{"formula": "LiAgF4", "sg": "C2/c, #15", "xc": "r²SCAN", "conduction-band density-of-states effective mass [mₑ]": 12, "conduction band effective density of states N_c at room temperature [per cm³]": 1.1e+21, "energy distance from the lowest conduction band to the next [eV]": 0.00, "effective mass of a hole (m*_h) [mₑ]": 3.1, "density-of-states mass m_d* for holes [mₑ]": 4.5, "300 K effective density of valence-band states N_V [per cm³]": 2.4e+20}
{"formula": "CsSrI3", "sg": "Cmcm, #63", "xc": "r2SCAN+rVV10 shifted to the HSE06 gap", "direct absorption onset at α = 1 μm⁻¹ [eV]": 5.17, "calculated absorption threshold measured from the band-gap energy [eV]": 0.40, "direct absorption onset at α = 10 μm⁻¹ [eV]": 5.66, "direct absorption coefficient at 589 nm [per μm]": 0.00, "ideal solar cell efficiency for a 0.5 μm thick absorber with direct absorption only [%]": 0.0}
{"formula": "C20H20N10NiO2S4", "sg": "P-1", "xc": "r2SCAN+rVV10", "V/N [A^3/atom]": 10.1}
{"formula": "CsKLi2Te2", "sg": "P4mm", "xc": "r2SCAN+rVV10", "shortest Li–Te bond length [Å]": 2.85, "shortest K–Li bond length [Å]": 3.53, "shortest Cs–Te bond length [Å]": 3.75}